Task: estimate the r2SCAN with HSE06 band edges result for monoclinic Na2K4Si6O15 [C2/c] (remark: only lower bounds).
Answer: E_C − E_F at the n-type dopability limit 0.25 eV

Q: What does r2SCAN with HSE06 band edges give for α-plumbic oxide?
A: The E_C − E_F at the n-type dopability limit is -3.19 eV.

Task: estimate the r2SCAN+rVV10 with HSE06 band edges result for SrAu2S2 [I41/amd].
Answer: E_C − E_F at the n-type dopability limit 0.92 eV

Q: What does r2SCAN with HSE06 band edges give for monoclinic MgZn2As2O8 [P21/c] (remark: only lower bounds)?
A: The E_C − E_F at the n-type dopability limit is 0.61 eV.